## electron-attachment-induced C<sub>2</sub>H<sub>4</sub> loss from gas-phase ZrCl<sub>4</sub>(C<sub>2</sub>H<sub>4</sub>) giving ZrCl<sub>4</sub>⁻
B2GP-PLYP-D3(BJ)//ωB97X-D3(BJ) results
remark: not checked against measurements
thermochemical threshold energy at 0 K: -1.28 eV

## gas-phase ion-pair formation e⁻ + AlCpH → AlH⁺ + Cp⁻ + e⁻
r²SCAN-D4//ωB97X-D3(BJ) results
remark: not checked against measurements
thermochemical threshold energy at 0 K: 8.71 eV

## the gas-phase dissociative electron attachment e⁻ + MoO2Cl(NH2) → MoOCl(NH2)⁻ + O
r²SCAN-D4//ωB97X-D3(BJ) results
remark: not checked against measurements
thermochemical threshold energy at 0 K: 5.42 eV

## gas-phase dissociative ionization e⁻ + AlBr3(NCMe) → AlBr3 + MeCN⁺ + 2 e⁻, NCMe: acetonitrile
PBE0-D3(BJ)//ωB97X-D3(BJ) results
remark: not checked against measurements
thermochemical threshold energy at 0 K: 13.00 eV

## gas-phase dissociative electron attachment e⁻ + TaCl3(NEtMe) → TaCl2(NEtMe)⁻ + Cl
B2GP-PLYP-D3(BJ)//ωB97X-D3(BJ) results
remark: not checked against measurements; a ground state's spin is unsure
thermochemical threshold energy at 0 K: 3.85 eV

## dissociative ionization of gaseous Mn(OH) by electron impact yielding Mn⁺ + OH + 2 e⁻
r²SCAN-D4//ωB97X-D3(BJ) results
remark: not checked against measurements
thermochemical threshold energy at 0 K: 10.76 eV

## the gas-phase dissociative electron attachment e⁻ + BF3(NCMe) → BF3⁻ + MeCN, NCMe: acetonitrile
ωB97M-V//ωB97X-D3(BJ) results
remark: not checked against measurements
thermochemical threshold energy at 0 K: 0.89 eV

## gas-phase dissociative electron attachment e⁻ + GaMe2(NEt2) → GaMe(NEt2)⁻ + CH3
ωB97M-V//ωB97X-D3(BJ) results
remark: not checked against measurements
thermochemical threshold energy at 0 K: 1.99 eV